| Crystal | Symmetry | Theory | Remark | Magnetic moment [μB per atom] |
|---|---|---|---|---|
| Br₆Cs₂NaU | #225 | r²SCAN+rVV10 | the magnetic order is undecided | 0.30 |
| GaTiVZn | #216 | DFT (r2SCAN) | - | 1.00 |
| Ta3Nb4B2C6 | P-6m2 | DFT (r2SCAN) | - | 0.00 |
| Ba₂N₂Pa | #164 | vdW-DF-cx | - | 0.00 |
| AlLi₉ | #123 | DFT-PBE | - | 0.00 |
| Cl₂H₂Si | #60 | r²SCAN+rVV10 | - | 0.00 |
| AlInMg₂S₄ | #121 | DFT (r2SCAN) | - | 0.00 |
| AgCuF₆K₂ | #225 | hybrid DFT (HSE06) | - | 0.00 |
| Cl₂LiRb | #140 | r²SCAN+rVV10 | - | 0.00 |
| FeH₆Mg₃ | #63 | DFT (r2SCAN) | - | 0.00 |
| F₆GePb | #148 | hybrid DFT (HSE06) | - | 0.00 |
| CdIn₂Se₄ (cadmium indium selenide) | #121 | HSEsol | - | 0.00 |